{"formula": "hydroxylated (101) surface of α-cristobalite SiO₂, 4.9 OH nm⁻², all single silanols", "case": "reaction O-Ru(EtCp)* + O3 → O-Ru(EtCpO3)* (oxidant's insertion; following O-H* + Ru(EtCp)(dmpd) → O-Ru(EtCp)* + Hdmpd; the grafted Ru is bonded to one O and one OH of the surface; dmpd = 2,4-dimethylpentadienyl), surface cell area 1.63 nm²", "xc": "transition-state theory on RPBE//r2SCAN+rVV10", "remark": "not checked against measurements; a spin crossing wasn't calculated; its electronic state is in doubt; one determinant describes ozone poorly; the surface has already gained unpaired spins", "log10 of the surface reaction rate constant in s⁻¹, starting from the adsorbed state, at 100 °C": 0.7, "log10 of the surface reaction rate constant in s⁻¹, starting from the adsorbed state, at 200 °C": 3.4, "log10 of the surface reaction rate constant in s⁻¹, starting from the adsorbed state, at 300 °C": 5.1, "log10 of the surface reaction rate constant in s⁻¹, starting from the adsorbed state, at 400 °C": 6.3}
{"formula": "CH3NHCH adsorbed on Si-terminated CoSi2(111)", "xc": "rev-vdW-DF2", "d(C_ads–Si_surf), shortest [Å]": 1.89, "d(C_ads–Co_surf), shortest [Å]": 2.00, "d(N_ads–Si_surf), shortest [Å]": 2.02, "r(C–H) within the adsorbate [Å]": 1.10, "longest C-N bond length in the adsorbate [Å]": 1.50, "r(N–H) within the adsorbate [Å]": 1.03}
{"formula": "gas-phase dissociative electron attachment e⁻ + GeEtCl → GeEt + Cl⁻", "xc": "ωB97M-V//ωB97X-D3(BJ)", "remark": "not checked against measurements", "minimum energy thermochemically required for the reaction at 0 K [eV]": 0.59}
{"formula": "Ir₃Si₅", "sg": "P2₁/c", "experiment": "band gap 1.2 eV (monoclinic, 300 K, indirect)", "xc": "rev-vdW-DF2", "remark": "on a k-mesh that can miss the band edges", "calculated electronic band gap [eV]": 0.9}
{"formula": "baddeleyite-type HfO₂", "case": "boron interstitial (Bᵢ), spin-polarized, total moment 1 μB at charge state +2 and 0 μB at charge state +1, not the lowest-energy structure but a metastable one at charge state +1", "xc": "DD-r2SCAN", "remark": "one charge is never the lowest (negative U); such values missed their lab check", "emission FWHM at 0 K for electron capture in charge state +2 [eV]": 0.53}
{"formula": "amorphous MoO₃ with 4.1 OH/nm² (model of the native oxide on Mo)", "case": "reaction aniline → NHPh* + H* (by N-H scission), 1.46 nm² supercell, gas pressure 10 Pa", "xc": "transition-state theory on rev-vdW-DF2//r2SCAN+rVV10", "remark": "this method missed its lab check on sticking probabilities; a spin crossing wasn't calculated; an electron probably moves on adsorption; its electronic state is in doubt; one patch of a glass that a learned potential made; the adsorbed molecule is an ion; the path was followed in a higher electronic state; the product can fall back, so it assumes a further step that takes 1 s; with estimated vibrations", "log10 of the net turnover frequency in s⁻¹ at 150 °C, neglecting competing reactions": -9.3, "log10 of the net turnover frequency in s⁻¹ at 250 °C, neglecting competing reactions": -10.2, "log10 of the net turnover frequency in s⁻¹ at 350 °C, neglecting competing reactions": -10.8, "log10 of the net turnover frequency in s⁻¹ at 450 °C, neglecting competing reactions": -11.2}
{"formula": "bare β-Si₃N₄(10-10) slab", "case": "etch step Br2(g) → Br (on 1 N) + Br (on 1 Si), with the surface's N-Si parted (Br2 breaking its Br-Br bond), 1.32 nm² supercell", "xc": "r2SCAN+rVV10", "E_HOMO (slab, before reaction, vs. vacuum) [eV]": -5.13, "lowest unoccupied level of the slab relative to the vacuum level before reaction [eV]": -3.27, "outward supercell dipole with surface-bound products minus that of the starting surface [e Å]": 0.13}
{"formula": "H/Si(111) at 1 ML coverage (one H atop each surface Si)", "case": "band of the symmetric C-H stretch of CH3 bonded to Si (3 modes per cell) at the reacting site after the step Si-H* + SiMe3(NMe2) → Si-SiMe3* + HNMe2, 1.2 nm² supercell", "xc": "r2SCAN+rVV10", "remark": "the product may have lower forms", "intensity-weighted mean harmonic frequency [1/cm]": 3010, "Morse estimate of the anharmonic vibrational wave number [1/cm]": 2882, "ω_harm (D in place of H) [1/cm]": 2163}
{"formula": "a free-standing (110) film of 6 cation layers cut from rutile (P42/mnm) TiO2", "case": "bare", "xc": "HSE06 on r2SCAN+rVV10 geometries", "remark": "not checked against measurements; the k-mesh can miss a band edge", "electron affinity from the bulk CBM, averaged over both surfaces [eV]": 4.83}
{"formula": "reduced-density amorphous InGaZnO₄ (ρ = 5.53 g cm⁻³)", "case": "Zn atom (with a share of the trapped electrons; neighbours O at 1.98, 2.05 and 2.07 Å; nearest metal In at 2.57 Å; 2.03 Å from the defect) at an O vacancy (charge 0; the missing O was bonded to 3 In and 1 Zn; nearest metals In at 1.7 Å, Zn at 2.0 Å, In at 2.5 Å, In at 2.9 Å and In at 2.9 Å)", "xc": "DFT-r2SCAN", "remark": "not checked against measurements; a learned potential made the glass; with the core hole its sign may differ", "Zn 1s XPS binding energy shift (initial-state approximation) referenced to the mean of all Zn sites in the defect-free film [eV]": 0.80, "initial-state chemical shift of the Zn 1s XPS binding energy from the same atom's defect-free value [eV]": 0.27}
{"formula": "reaction Co(iPr-amd)* → Co(CH3CH(CH2)NC(CH3)NCH(CH3)CH3)* + H* on Co/Si-terminated CoSi(100)", "case": "iPr-amd: N,N'-diisopropylacetamidinate", "xc": "r2SCAN+rVV10//rev-vdW-DF2", "remark": "the same calculation in rev-vdW-DF2 missed its lab check; the energy of spin polarization is rev-vdW-DF2's; the slab's lower magnetic state isn't used", "activation energy (Ea) relative to the adsorbed reactant state [eV]": 0.98}
{"formula": "(Gd, Nb) co-doped monoclinic HfO₂ (P21/c) with 6.25% Gd and 6.25% Nb on the cation sites", "case": "no applied stress, one SQS realization with cell contents Hf₂₈Gd₂Nb₂O₆₄", "xc": "HSE06 on r2SCAN+rVV10 geometries", "remark": "not checked against measurements", "relative energy (polar Pca2_1 phase = 0) [meV per formula unit]": -57.7}
{"formula": "N3≡Ga• dangling bond near the Al₂SiO₅/GaN(0001) interface", "case": "Ga-face GaN(0001)/Al₂SiO₅, interface no. 1, 0.8 Å on the GaN side", "xc": "TASK", "remark": "one site in one model; one charge is only metastable; the same calculation in HSE06 failed its lab check on Si and SiC", "thermodynamic charge-state transition energy (0/-1) from the valence band top of GaN [eV]": 3.28}
{"formula": "211 MAX phase AlCNb₂", "case": "r²SCAN geometry", "xc": "LAK + Boltzmann transport with a constant relaxation time", "remark": "the same calculation in r2SCAN missed its lab check on Hall coefficients for a constant mean free path; so anisotropic that a polycrystal's value can lie far from the mean", "normal Hall coefficient at 295 K (low field along a, negative for n-type conduction) [×10⁻¹⁰ m³/C]": -4.45, "low-field ordinary RH (295 K, H ∥ c) [×10⁻¹⁰ m³/C]": -0.396, "direction-averaged ordinary low-field Hall coefficient RH at 295 K (negative for electrons) [×10⁻¹⁰ m³/C]": -3.10}
{"formula": "gas-phase ion-pair formation e⁻ + HfF4(OMe2) → HfF4⁻ + Me2O⁺ + e⁻", "xc": "r2SCAN-D4//ωB97X-D3(BJ)", "remark": "not checked against measurements", "minimum energy thermochemically required for the reaction at 0 K [eV]": 9.92}
{"formula": "one Au atom on free-standing monolayer 1T-PtSe2 with two Se vacancies, one in each face and as close as they can be", "case": "at the transition state for passing through", "xc": "r2SCAN+rVV10", "remark": "the spin state depends on the k-mesh", "Hirshfeld magnetic moment of Au [Bohr magnetons]": 0.02, "total magnetic moment [Bohr magnetons]": 1}
{"formula": "gaseous TaMeCl2", "case": "name: dichloro(methyl)tantalum", "xc": "ωB97M-V without VV10//ωB97X-D3(BJ)", "remark": "not checked against measurements; a ground state's spin is unsure", "mean static electronic polarizability volume α′ [Å3]": 13.0}
{"formula": "gas-phase dissociative ionization e⁻ + MoO2Cl2(py) → MoO2Cl2 + pyridine⁺ + 2 e⁻", "case": "py: pyridine", "xc": "r2SCAN-D4//ωB97X-D3(BJ)", "remark": "not checked against measurements", "minimum energy thermochemically required for the reaction at 0 K [eV]": 9.60}
{"formula": "clean (110)-oriented NiAl surface", "case": "Cl atom (bonded to Al and 2 Ni of the surface) of reacted SiMeCl3 (split into CH3Cl2Si (on Ni) and Cl (on Al and Ni)), coverage 1.08 × 10¹⁴ cm⁻²", "xc": "r2SCAN ΔSCF on r2SCAN+rVV10 geometries", "remark": "its lab check passed, but had no case like this; other products may be lower", "Cl 2p3/2 core-electron binding energy (CEBE) from EF on a scale anchored to one measured line [eV]": 198.90}
{"formula": "gaseous BH2N(C(CH3)(NCH3))(CH3)", "xc": "PBE0-D3(BJ)", "boron-hydrogen bond length [Å]": 1.21, "boron-nitrogen bond length [Å]": 1.58, "minimum C–N bond length [Å]": 1.320, "d_max(C-N) [Å]": 1.43, "minimum C–H bond length [Å]": 1.090, "d_max(C-H) [Å]": 1.10}
{"formula": "gaseous ZrS⁻", "case": "doublet, anion of: zirconium monosulfide", "xc": "ωB97X-D3(BJ)", "Hirshfeld atomic charge of Zr [e]": -0.38, "Hirshfeld atomic charge of S [e]": -0.62, "Hirshfeld spin population on the Zr atom": 1.02, "Hirshfeld spin population on the S atom": -0.02}
{"formula": "gas-phase electron-impact dissociative ionization e + GeFBr₃ → GeFBr₂⁺ + Br + 2e", "xc": "CCSD(T)//ωB97X-D3(BJ)", "remark": "not checked against measurements", "minimum energy thermochemically required for the reaction at 0 K [eV]": 11.69}
{"formula": "bare tungsten(110)", "case": "reaction HfCl4 → HfCl3* + Cl* at a full inhibitor layer of diethyl sulfide (bound by Et2S → C2H5S* + C2H5*; 2.7 per nm²), 1.48 nm² surface unit cell", "xc": "r2SCAN+rVV10", "d(Hf–Cl) of the reacting pair at the TS [Å]": 3.33, "d(Cl–W) of the reacting pair at the TS [Å]": 2.60}
{"formula": "AlBr₂I* on Al-terminated Al₃Ta(110)", "xc": "RPBE//rev-vdW-DF2", "remark": "the same calculation in rev-vdW-DF2 missed its lab check on binding energies", "harmonic ΔG_ads at 200 °C, 10 Pa [eV]": -0.16, "harmonic ΔG_ads at 300 °C, 10 Pa [eV]": 0.11, "harmonic ΔG_ads at 400 °C, 10 Pa [eV]": 0.38}